According to ωB97X-D3(BJ), gaseous SiEt4⁺ (doublet, cation of: tetraethylsilane) has a distance from the Si centre to the nearest ligand C atom of 1.847 angstrom, a maximum centre-to-ligand Si–C distance of 2.194 angstrom, a smallest C–Si–C valence angle of 100 ° and a widest C–Si–C angle of 117 °.
At the GGA-PBEsol level, the step along [0001] on the (10-10) surface of Ru [P63/mmc] (unreconstructed, terrace ending in a close pair of planes, one layer high, from the vicinal (6-1-50) surface with terraces 14.8 Å wide, lowest-energy edge termination in PBEsol, whose least coordinated atom is Ru with 7 neighbours, mean over the Ru atoms with 8 neighbours within 3.15 Å) shows an outward displacement from the bulk position normal to the vicinal surface of -0.10 angstrom, an average bond length change relative to bulk of -1.5 % and a centroid of the occupied d-projected DOS with respect to EF of -2.68 eV.
At the ωB97M-V//ωB97X-D3(BJ) level, the gas-phase DI channel e⁻ + TeOCl2 → 2e⁻ + TeOCl⁺ + Cl (remark: not checked against measurements) shows a thermochemical onset at 0 K of 11.80 eV.
According to r2SCAN+rVV10, a Si dangling bond back-bonded to three N atoms near the interface of Si3N4 on the polar faces of GaN (1.0 Å into the amorphous Si3N4 from interface 2, the N face, (000-1), of GaN against Si3N4, total charge 0, reaction: Si-H + H′2 → Si-H′ + HH′) (remark: one path at one site in one model; not checked against measurements) has a ΔE‡ (forward) of 1.74 eV, a reverse activation energy of 2.47 eV and a ΔE = E_final − E_initial of -0.72 eV.
At the r2SCAN meta-GGA level, Pt impurity in pentatitanium trisilicide [P63/mcm, No. 193] (chemical-potential range limited by precipitation of the pure elements or by vacancies forming spontaneously, without other compounds as competing phases) (remark: this method missed its lab check; a lower electronic state may exist; this route is in doubt) shows an activation energy for Ti-vacancy-mediated diffusion at equilibrium under Ti-rich conditions, referenced to the most stable site of 7.32 eV and a Si-rich equilibrium activation enthalpy of diffusion via V_Ti, with its most stable site as the zero of energy of 3.88 eV.
According to RPBE//rev-vdW-DF2, the reaction Ti(CH3)2Cp2* → Ti(CH3)2(Cp)* + (Cp)* on Si-terminated C54-TiSi2(111) (remark: a much lower path may exist; DFT didn't follow the whole path) has a saddle-point energy with respect to the gaseous reactant of 1.91 eV.
According to PBE0-D3(BJ)//ωB97X-D3(BJ), the gas-phase reaction e + GeF4(NH3) → GeF3(NH3) + F⁺ + 2e (remark: not checked against measurements) has a thermochemical onset at 0 K of 22.59 eV.
According to ωB97M-V//r2SCAN+rVV10, the reaction Al* + pyridine(g) → Al(py)* (py = pyridine) at a top Al atom (originally bonded to 2 O and 2 F) on amorphous Al2O3 (7.2 F nm⁻²) (cell area 1.11 nm²) (remark: not checked against measurements; one patch of a glass that a learned potential made; the surface is metastable, as it has a lower form) has a ΔE of ligand uptake of -1.95 eV.
At the r2SCAN on HSE06 geometries level, the Al–F complex (Al_Si–F_O) in alpha-quartz silica [P3221, No. 154] (charge +1, spin 1/2, about C1 symmetry, nucleus: O with 1 Si at 1.65 Å and 1 Al at 1.72 Å, with the most spin) (remark: HSE06, which gave the structure, may spread the hole too far; in a test radical the isotropic part was over 25% off the all-electron value) shows an isotropic part of the ¹⁷O hyperfine tensor of -39.9 MHz and an anisotropic ¹⁷O hyperfine coupling constant b (A∥ = a + 2b) of -56.1 MHz.
At the ωB97M-V with measured sublimation enthalpies level, the reaction Mo((CH3)3CN)2(N(CH3)2)2(g) + 14 N2H4(g) → Mo(s) + HN(CH3)2(g) + CH3NCH2(g) + 8 HCN(g) + 22 NH3(g) (remark: this method missed its lab check) shows an enthalpy change of the reaction at 298 K of -11.32 eV.
At the r2SCAN+rVV10 level, Zn and Si co-doped wurtzite Al0.67Sc0.33N (2.08% and 2.08% of cation sites, respectively) (cell and ions relaxed to zero stress, single Al30Sc16SiZnN48 SQS cell) (remark: this method missed its lab check) shows an in-plane optical dielectric constant (perpendicular to c) of 5.00 and a high-frequency dielectric constant parallel to the c axis of 5.26.
According to r2SCAN-D4//ωB97X-D3(BJ), the gas-phase ion-pair formation e⁻ + SeCl(OMe) → Se(OMe)⁺ + Cl⁻ + e⁻ (remark: not checked against measurements) has a thermochemical onset at 0 K of 7.77 eV.
According to ωB97M-V/C-PCM//B3LYP-D4 with no outer waters, the conversion of aqueous [Co(H2O)6]²⁺ to [Co(CHN4)(H2O)5]⁺ by uptake of CHN4⁻ and loss of H2O (ligand, in any protonation state: tetrazolate) (remark: the same calculation in ωB97M-V/SMD missed its lab check) has a lg K for complex formation at 25 °C of 7.3.
According to r2SCAN-D4//PBE0-D3(BJ), the gas-phase reaction CoBr2 + H2 → CoHBr + HBr (remark: not checked against measurements; the saddle lies below the separated products; oxidative addition wasn't searched) has a one-step enthalpic barrier at 298 K, measured from the isolated reactants of 140.0 kJ/mol.
According to RPBE, the CsCl-type NiAl(110) / L12 Al3Sc(111) junction (written bottom/top, 10:4 surface unit cells matched, mismatch strain up to 0.6%, each crystal twisted by 6° from the previous one (close-packed rows)) (remark: the same calculation in r2SCAN missed its lab check; an idealized interface) has an adhesion energy of Al3Sc on NiAl of 1.96 J/m2.
According to one-shot HSE06 on r2SCAN+rVV10 orbitals and geometries, a substrate-free HfO2 film 8 cation layers thick, cut parallel to the (110) plane of the cubic Fm-3m crystal (3 H2O adsorbed on each surface per 36 Å² cell) (remark: not checked against measurements; the film left that phase as it relaxed, and what it became depends on the search) has a surface excess energy per unit area relative to the parent crystal and gaseous H2O at 0 K, averaged over both sides of -0.773 J/m2 and an E − E_ref (ref.: bulk monoclinic P21/c with isolated H2O at 0 K) of 21.4 meV per cation.